Simulation summary

formula  space group  system  theory  remark  result  experiment
terbium iridium silicide (TbIrSi$_{3}$)  I4mm, No. 107  Ga$_{Si}$ center (5-fold site), 1 in 15  GGA-PBEsol  -  lattice constant a 4.152 Å; lattice constant c 9.793 Å; mean distance from the doped site to its 5 nearest neighbours 2.563 Å; change in volume per atom 0.645 %  -
vanadium ruthenium nickel silicide (V$_{3}$RuNi$_{3}$Si$_{5}$)  R3m, No. 160  Cr$_{V}$ center (site 2 of 3), 1 in 9  r²SCAN  -  lattice constant a 3.828 Å; lattice constant c 39.55 Å; mean distance from the doped site to its 10 nearest neighbours 2.630 Å; change in volume per atom 0.097 %  -
IrCo6Pt  Pmmm  Mn substituting for Co (site 3 of 3), 1 in 24  GGA-PBEsol  -  lattice constant a 2.592 Å; lattice constant b 5.204 Å; lattice constant c 6.875 Å; mean distance from the doped site to its 12 nearest neighbours 2.494 Å; change in volume per atom -0.113 %  -
ordered In$_{0.6}$Ga$_{0.4}$As  C2, No. 5  Te$_{As}$ center (site 2 of 3), 1 in 15  r²SCAN  -  lattice constant a 13.29 Å; lattice constant b 5.992 Å; lattice constant c 9.450 Å; mean distance from the doped site to its 4 nearest neighbours 2.842 Å; change in volume per atom 2.811 %  -
thortveitite-type dimanganese diphosphate  -  Bi$_{Mn}$ center, 1 in 8  r²SCAN  not the ground state  lattice constant a 6.751 Å; lattice constant b 8.720 Å; lattice constant c 4.527 Å; mean distance from the doped site to its 6 nearest neighbours 2.536 Å; change in volume per atom 3.163 %  -
lanthanum iridium antimonide (La$_{5}$Ir$_{2}$Sb)  Fmmm, No. 69  Pb$_{Sb}$ center, 1 in 4  GGA-PBEsol  -  lattice constant a 11.37 Å; lattice constant b 11.38 Å; lattice constant c 13.76 Å; mean distance from the doped site to its 10 nearest neighbours 3.431 Å; change in volume per atom 0.536 %  -
lithium thallium selenide (LiTlSe$_{2}$)  I$\bar{4}$2d, No. 122  In$_{Tl}$ center, 1 in 8  r²SCAN  -  lattice constant a 6.017 Å; lattice constant c 12.01 Å; mean distance from the doped site to its 4 nearest neighbours 2.600 Å; change in volume per atom -0.485 %  -
RuSe2  Pa-3  -  r²SCAN  -  lattice constant a 5.971 Å; density 8.080 g/cm³; mean distance to the nearest neighbour 2.480 Å; shortest distance between two atoms 2.477 Å  a = 5.934 Å (pyrite), density = 8.25 g/cm³ (pyrite)
lanthanum iridium platinum phosphide (La$_{2}$Ir$_{2}$Pt$_{2}$P$_{3}$)  I$\bar{4}$m2, No. 119  Se$_{P}$ center (5-fold site), 1 in 12  r²SCAN  -  lattice constant a 4.120 Å; lattice constant c 19.60 Å; mean distance from the doped site to its 5 nearest neighbours 2.655 Å; change in volume per atom 0.917 %  -
CaCuAl  P31m  Ga substituting for Al, 1 in 9  r²SCAN  -  lattice constant a 7.017 Å; lattice constant c 4.171 Å; mean distance from the doped site to its 6 nearest neighbours 2.770 Å; change in volume per atom -0.254 %  -
titanium molybdenum gallium carbide (TiMo$_{2}$GaC$_{2}$)  P6$_{3}$/mmc, No. 194  -  r²SCAN  -  lattice constant a 2.996 Å; lattice constant c 18.56 Å  -
Mg$_{2}$Ir$_{5}$B$_{2}$As  P4/mbm, No. 127  F$_{B}$ center, 1 in 12  r²SCAN  -  lattice constant a 9.398 Å; lattice constant c 2.981 Å; change in volume per atom 0.834 %  -
CsClF$_{6}$  R$\bar{3}$m, No. 166  -  r²SCAN  -  lattice constant a 5.684 Å; lattice constant c 15.05 Å; density 3.340 g/cm³; mean distance to the nearest neighbour 1.975 Å; shortest distance between two atoms 1.799 Å  -
Hf-Rh-Au compound Hf$_{2}$Rh$_{2}$Au  P4/mbm, No. 127  -  r²SCAN  -  lattice constant a 7.416 Å; lattice constant c 3.203 Å; density 14.32 g/cm³; mean distance to the nearest neighbour 2.688 Å; shortest distance between two atoms 2.639 Å  -
Al$_{2}$CS  P$\bar{4}$m2, No. 115  Ge$_{C}$ center, 1 in 8  r²SCAN  -  lattice constant a 3.505 Å; lattice constant c 5.170 Å; mean distance from the doped site to its 4 nearest neighbours 2.353 Å; change in volume per atom 4.720 %  -
Ba2AuZn3  Fmmm  Cu substituting for Au, 1 in 4  r²SCAN  -  lattice constant a 9.156 Å; lattice constant b 9.282 Å; lattice constant c 15.78 Å; mean distance from the doped site to its 3 nearest neighbours 2.577 Å; change in volume per atom -0.559 %  -
ilmenite-type calcium metastannate  -  Sc$_{Sn}$ center, 12.5% Sc  r²SCAN  -  lattice constant a 5.509 Å; lattice constant c 15.28 Å; mean distance from the doped site to its 6 nearest neighbours 2.130 Å; change in volume per atom 0.104 %  -
MgSc2TaN4  P2/m  -  r²SCAN  -  lattice constant a 5.397 Å; lattice constant b 3.127 Å; lattice constant c 5.407 Å  -
Sc-Cu-Ga compound ScCuGa$_{2}$  P4/mmm, No. 123  Nb$_{Sc}$ center, 1 in 8  r²SCAN  -  lattice constant a 3.986 Å; lattice constant c 3.948 Å; mean distance from the doped site to its 12 nearest neighbours 2.786 Å; change in volume per atom -1.229 %  -
titanium trialuminide (TiAl$_{3}$)  I4/mmm, No. 139  Fe$_{Al}$ center (site 2 of 5), 4.17% Fe  GGA-PBEsol  -  lattice constant a 3.845 Å; lattice constant c 33.24 Å; mean distance from the doped site to its 12 nearest neighbours 2.740 Å; change in volume per atom -0.981 %  -
Zr3Te  P4/mmm  S substituting for Te, 1 in 8  r²SCAN  -  lattice constant a 3.717 Å; lattice constant c 6.435 Å; mean distance from the doped site to its 10 nearest neighbours 3.026 Å; change in volume per atom -1.439 %  -
calcium scandium palladium arsenide (Ca$_{2}$ScPd$_{3}$As$_{4}$)  P$\bar{4}$m2, No. 115  -  r²SCAN  -  lattice constant a 4.243 Å; lattice constant c 11.06 Å  -
Nb4Cr4CN3  Amm2  -  r²SCAN  -  lattice constant a 3.023 Å; lattice constant b 6.052 Å; lattice constant c 14.70 Å  -
CaY2InN  P4/mmm  Hf substituting for Ca, 16.7% Hf  r²SCAN  -  lattice constant a 4.813 Å; lattice constant c 4.791 Å; mean distance from the doped site to its 2 nearest neighbours 2.177 Å; change in volume per atom -1.698 %  -
magnesium silver silicide (Mg$_{15}$AgSi$_{8}$)  Cm, No. 8  -  r²SCAN  -  lattice constant a 13.98 Å; lattice constant b 8.294 Å; lattice constant c 10.61 Å  -
Pd-In compound Pd$_{3}$In  Pm$\bar{3}$m, No. 221  Pt$_{In}$ center, 25% Pt  r²SCAN  -  lattice constant a 3.981 Å; mean distance from the doped site to its 12 nearest neighbours 2.797 Å; change in volume per atom -1.802 %  -
Ru-Pt-Ni-Al compound Ru$_{2}$Pt$_{2}$NiAl$_{5}$  P4/mmm, No. 123  -  r²SCAN  -  lattice constant a 3.039 Å; lattice constant c 14.48 Å  -
Cd$_{4}$MgSTe$_{4}$  P1, No. 1  -  HSE  -  lattice constant a 4.533 Å; lattice constant b 7.836 Å; lattice constant c 10.08 Å; density 5.166 g/cm³; mean distance to the nearest neighbour 2.701 Å; mean distance from S to its 4 nearest neighbours 2.574 Å  -
scandium titanium tin nitride (ScTiSnN)  P$\bar{3}$m1, No. 164  -  r²SCAN  -  lattice constant a 3.225 Å; lattice constant c 13.91 Å  -
platinum germanide (Pt$_{2}$Ge)  P31m, No. 157  Ir$_{Ge}$ center (site 1 of 2), 1 in 9  GGA-PBEsol  -  lattice constant a 6.935 Å; lattice constant c 3.305 Å; mean distance from the doped site to its 9 nearest neighbours 2.651 Å; change in volume per atom 0.541 %  -
aurous iodide (AuI)  Cmme, No. 67  -  r2SCAN+D3(BJ)  -  lattice constant a 5.812 Å; lattice constant b 6.229 Å; lattice constant c 7.202 Å  -
LaCu2BiO2Se2  P4mm  As substituting for Se (site 2 of 2), 1 in 8  r²SCAN  -  lattice constant a 3.993 Å; lattice constant c 8.936 Å; mean distance from the doped site to its 4 nearest neighbours 2.415 Å; change in volume per atom 0.382 %  -